[r2SCAN meta-GGA] lanthanum nickel rhodium germanide (La₂NiRhGe₄) in Amm2: states at the Fermi level per eV per atom of its element (La 5d) = 0.50, states at the Fermi level per eV per atom of its element (La 4f) = 0.089, states at the Fermi level per eV per atom of its element (Ni 3d) = 0.59, states at the Fermi level per eV per atom of its element (Rh 4d) = 0.43, states at the Fermi level per eV per atom of its element (Ge 4s) = 0.046, states at the Fermi level per eV per atom of its element (Ge 4p) = 0.28